| Compound | Functional | Electron barrier from the lower sheet into the upper [eV] |
|---|---|---|
| 2D heterostructure MoTeS/MgPSe3 | r²SCAN+rVV10 with HSE06 band edges | -1.15 |